First-principles data

Ti2V2Ir (1 1 0) in I4/mmm, 6.4 Å thick film by r²SCAN => average nearest-neighbor distance ⟨dNN⟩ 2.545 Å, separation of the film's two opposite outermost atomic planes 4.398 Å, shortest interatomic distance d_min 2.444 Å
Fe4Pd4Ni (1 1 0) in I4/mmm, 11.4 Å thick film by PBEsol => average nearest-neighbor distance ⟨dNN⟩ 2.578 Å, separation of the film's two opposite outermost atomic planes 9.576 Å, shortest interatomic distance d_min 2.554 Å
ScZr4N5 in I4/m, (110) surface, 5.1 Å film by r²SCAN => average nearest-neighbor distance ⟨dNN⟩ 2.142 Å, separation of the film's two opposite outermost atomic planes 4.013 Å, shortest interatomic distance d_min 2.117 Å
LaBiO2Te in I4mm, (100) surface, 8.1 Å film by HSE06 => average nearest-neighbor distance ⟨dNN⟩ 2.370 Å, separation of the film's two opposite outermost atomic planes 6.286 Å, shortest interatomic distance d_min 2.066 Å
HfO2 (1 0 0) in Pbcn, 9.8 Å thick film by HSE06 => average nearest-neighbor distance ⟨dNN⟩ 1.996 Å, separation of the film's two opposite outermost atomic planes 9.463 Å, shortest interatomic distance d_min 1.913 Å
Ru3CuAl6 (0 1 0) in Amm2, 4.3 Å thick film by r²SCAN => average nearest-neighbor distance ⟨dNN⟩ 2.506 Å, separation of the film's two opposite outermost atomic planes 2.503 Å, shortest interatomic distance d_min 2.465 Å
Ca2PdAu (1 1 0) in Fm-3m, 12.5 Å thick film by r²SCAN => average nearest-neighbor distance ⟨dNN⟩ 2.978 Å, separation of the film's two opposite outermost atomic planes 10.23 Å, shortest interatomic distance d_min 2.873 Å
chi-Fe5C2 (0 0 1), 4.9 Å thick film by PBEsol => average nearest-neighbor distance ⟨dNN⟩ 1.949 Å, separation of the film's two opposite outermost atomic planes 3.915 Å, shortest interatomic distance d_min 1.912 Å